First-principles data

Mg2SnO4 (C2/m), ε_[100] = +0.75%, uniaxial by RS-DDH => calculated bandgap energy 5.1 eV
ordered Tl2Si0.5Ge0.5S5 (P1) by PET-OMat-S (machine-learned potential) => formation energy -0.2 eV/atom
CoRu2Sb (Fm-3m) by PBEsol => V/N 14 Å³ per atom
NaCa2GaO4 (I-42m) by PBEsol => ε(0) 9